{"formula": "adsorbate-free cubic-phase TaN(100) with structural distortion", "case": "S atom (in OS; bonded to O, and to Ta of the surface) of reacted SOCl2 (split into OS (on Ta) and 2 × Cl (on Ta)), coverage 0.65 per nm²", "xc": "RPBE ΔSCF on r2SCAN+rVV10 geometries", "remark": "its lab check passed, but had no case like this; the thin slab distorts; the surface is metastable, as it has a lower form; the slab is probably too thin, so it may be 0.4 eV off; other products may be lower", "E_B(S 2p3/2) (E_F = 0, calibrated to one experimental line) [eV]": 162.15}